First-principles data

methylated a-SiO₂ slab modeling SiOCH, bearing 2.8 Si-CH₃ groups and 1.4 OH groups per nm², tris(acetylacetonato)ruthenium adsorbed on a full inhibitor layer of (dimethylamino)trimethylsilane (bound by SiMe3(NMe2) + H* → SiC3H9* + C2H7N; 0.7 per nm²), cell footprint 1.45 nm²
functional: transition-state theory on HSE06-D3(BJ)//r²SCAN+rVV10
remark: not checked against measurements; crowded by its periodic images; one patch of a glass that a learned potential made; the slab may have a lower form; with estimated vibrations
Arrhenius activation energy of molecular desorption (250 °C): 1.14 eV
log10 of the rate constant of molecular desorption in s⁻¹ (150 °C): 5.7
log10 of the rate constant of molecular desorption in s⁻¹ (250 °C): 8.3
log10 of the rate constant of molecular desorption in s⁻¹ (350 °C): 10.1